Calculated properties

| compound | space group | case | functional | density of states within about 0.4 eV of the Fermi energy [states/eV per atom] |
|---|---|---|---|---|
| CoPdSi4 | P4/mmm, #123 | point defect Fe_Pd, 1/4 substitution | LAK | 0.270 |
| Au2Ga3Ba | P-3m1, #164 | - | DFT-PBEsol | 0.435 |